Calculated properties

rhombohedral B<sub>5</sub>PAs<sub>4</sub> (R3m)
functional: DFT-PBEsol
CBM effective mass: 0.30 m0